Calculated properties

crystal	space group	method	avg. distance from Ba to its 16 NNs [Å]
Ba2SrAg12	Fmmm	PBEsol	3.562